DFT results

At the DFT-LDA level, Pd2SeS3 [P21, #4] (remark: doubtful: it includes the strain energy of another functional's geometry) shows an E_form of -0.36 eV/atom.
At the DFT (PBEsol) level, Mg2Cu3Si [R-3m, #166] shows an E_form of -0.24 eV/atom.
At the r2SCAN meta-GGA level, Sc2S2Se [Immm, #71] shows an E_form of -2.12 eV/atom.
At the r2SCAN meta-GGA level, Mo4Se5Te3 [P3m1, #156] (remark: doubtful: it includes the strain energy of another functional's geometry) shows an E_form of -0.55 eV/atom.
According to MS-PBEl, Zn3Sn5 [Pmmm, #47] (remark: doubtful: it includes the strain energy of another functional's geometry) has an E_form of 0.13 eV/atom.
According to rev-vdW-DF2, Cr2AlInSe6 [Cm, #8] (magnetic ordering: ferromagnetic) has an E_form of -0.55 eV/atom.
According to HSE06 hybrid DFT, MgCdHg2Te4 [P3m1, #156] has an E_form of -0.54 eV/atom.
At the HSE06+D3(BJ) level, ZrSnSe2Te2 [P2/m] shows an E_form of -0.74 eV/atom.
At the PET-MAD-S 1.6 (machine-learned potential) level, Ti5Cd3 [Cmmm, #65] shows an E_form of 0.04 eV/atom.
At the DFT-LDA level, Mg5Hg3 [Cmmm, #65] (remark: doubtful: it includes the strain energy of another functional's geometry) shows an E_form of -0.41 eV/atom. Measurements on Mg5Hg3 (P63/mcm) find a formation enthalpy of -217 kJ/mol (298 K, Knudsen effusion mass spectrometry).
According to HSE06 hybrid DFT, Zn3InBiSe6 [R3, #146] has an E_form of -0.64 eV/atom.
According to r2SCAN meta-GGA, ScIn2AlGaN5 [Cm, #8] has an E_form of -0.81 eV/atom.